## O in an interstitial site of the Σ3 (112)[1-10] symmetrical tilt boundary in CsCl-structured RhAl, one solute atom per 0.87 nm²
r2SCAN results
remark: not checked against measurements
E_seg at the most stable site, relative to a bulk RhAl interstitial site (negative = bound): -1.74 eV